Boltzmann equation in r²SCAN+rVV10 predicts that CdCu2Se2SiTe2 in Fmm2 has a Wigner coherence term as a fraction of the total lattice thermal conductivity at room temperature (r2SCAN, Boltzmann transport) of 3.27 %, a κ_L anisotropy (max/min) at room temperature from the r²SCAN phonon BTE of 1.23, a lattice thermal conductivity along the least conductive direction at room temperature (BTE, r2SCAN) of 2.79 W m-1 K-1, a r2SCAN BTE mode-averaged phonon linewidth normalized by frequency at room temperature of 2.83 % and an average lattice thermal conductivity at room temperature from the Boltzmann transport equation with r2SCAN of 3.19 W m-1 K-1. a learned potential, harmonic, on a structure that the potential relaxed and DFT didn't predicts that GaPb5Y2 in P4/mmm (element: Y) has a frequency of the softest zone-centre optic mode with a machine-learning interatomic potential (negative when imaginary) of 45 cm-1, a highest zone-centre mode wavenumber from an ML force field neglecting LO/TO splitting of 143 cm-1, a lowest cell-doubling zone-boundary phonon frequency (MLIP, imaginary modes shown as negative) of 21 cm-1, a frequency of the most unstable phonon mode with a machine-learned interatomic potential (negative, or 0 if all modes are stable) of 0 cm-1, a maximum phonon frequency (machine-learning potential) of 143 cm-1 and an average phonon frequency from a machine-learning interatomic potential of 76 cm-1. DFT-r2SCAN predicts that Cs3GaO3 in P21/c has a density of 5.17 g cm⁻³, an E_compound − E_competing phases of -87 meV/atom and a cohesive energy of 3.62 eV/atom. DFT-HSE06 gives NaPrSe3Sn in Imm2 (remark: 4f levels left out) a calculated E_g^dir of 1.95 eV and a calculated E_g^SOC of 1.63 eV. r²SCAN+rVV10 gives KPo4Te3 in R-3m a density of 7.20 g cm⁻³, an E_compound − E_competing phases of 113 meV/atom, a cohesive energy of 2.43 eV/atom and a total density of states (TDOS) at E_F of 0.85 per eV per atom. Boltzmann transport at a constant relaxation time (r²SCAN's bands fitted to HSE06's, with spin-orbit coupling) predicts that Mg2NiO4 in Imma (temperature: 600, bands: hse06, doping: 21) has a thermoelectric power for 10²¹ electrons/cm³ at 600 K assuming a constant relaxation time of -144 uV/K, an electron conductivity effective mass at n = 10²¹ cm⁻³ and 600 K of 1.31 mₑ, a N_v*K* at 600 K for an electron density of 10²¹ cm⁻³ of 3.3, a maximum n-type power factor at 600 K (τ = 10 fs) of 44.5 μW/(cm K²), an n-type PF_max (best axis, 600 K, τ = 10 fs) of 68.7 μW/(cm K²) and an n-type power factor anisotropy at 600 K (best-axis peak over worst-axis value at the same doping) of 6.0. DFT-HSE06 gives AsCuS2 in Pnma a calculated E_gap of 1.2 eV. DFT-r2SCAN gives AgB3HfMg in P-3m1 a formation energy of -0.6 eV/atom. DFT-PBEsol predicts that CuH4Pd4 in I4/m has a density of 10.21 g cm⁻³, an E_compound − E_competing phases of 24 meV/atom and a total density of states (TDOS) at E_F of 0.25 per eV per atom. DFT-HSE06 predicts that SnW2O8 in P2/c has a HSE06 lattice thermal conductivity in the a direction at room temperature from the phonon BTE of 9.85 W m-1 K-1, a BTE-calculated LTC along the b axis at room temperature using HSE06 of 7.64 W m-1 K-1, a component of the lattice thermal conductivity tensor along c at room temperature (DFT-HSE06, BTE) of 10.22 W m-1 K-1, a Λ at κ_cum/κ_L = 0.5 (HSE06 phonon BTE, 300 K) of 94.6 nm, an orientation-averaged phonon thermal conductivity at room temperature excluding phonon-isotope scattering (BTE with the HSE06 hybrid functional) of 8.94 W m-1 K-1 and a relative contribution of four-phonon processes to the scattering of heat-carrying modes at room temperature, from the Boltzmann transport equation with HSE06 of 3.8 %. DFT-HSE06 gives Pb2ZrTiO6 (PZT 50/50) in P4mm a V/N of 14 Å^3/atom. DFT-r2SCAN predicts that Sr2CaGa8 in Immm (wavelength: 633, thickness: 10) has a colour coordinate b* of 3, a CIELAB chroma of 3, a solar absorptivity of a planar surface of 44 %, a visible light transmittance of a film 10 nm thick of 21 %, a width of the spectral range with hyperbolic behavior of 0.00 eV and a polarization contrast in reflectance at 633 nm of 5 points. DFT-HSE06 gives NiZr(BO3)2 in R-3 a calculated E_gap of 5.2 eV. DFT-r2SCAN gives the (001) face of La3Mn4Sn4Sr in P4mm a specific surface energy of 0.6 J/m². r²SCAN+rVV10 predicts that Al2As2TeZn in Cmc21 has a formation energy of -0.5 eV/atom. vdW-DF-cx gives In4Te3 (tetraindium tritelluride) in R-3m a net magnetic moment μ of 0.0 μB/atom.